Calculated properties

| Compound | Symmetry | System | Method | Remark | Result |
|---|---|---|---|---|---|
| InGaZnO4 | P2/m | Al on Ga's site next to interstitial H, Ga and Zn ordered in rows, charge +1, C1 but nearly Cs symmetry, local vibrational mode: the 2nd highest of 4, a bend or wag of H across its bond to O | RPBE at r2SCAN's lattice | - | harmonic vibrational frequency 847 1/cm |
| (101) surface of α-cristobalite SiO2 with 4.9 Q³ silanols/nm² | - | band of the skeletal bend at C bonded to three C and N (mixed with the skeletal bend at Mo bonded to three N and O; rock of CH3 bonded to C; the 2nd highest in wavenumber of 3 such; one mode per cell) at the reacting site after the step O-H* + Mo(NtBu)2(NMe2)2 → O-Mo(NtBu)2(NMe2)* + HNMe2, A_cell = 1.6 nm² | DFT-PBEsol | not checked against measurements; the product may have lower forms; rough, from few k-points | total in-plane IR intensity per cell (both components added) 22 km/mol |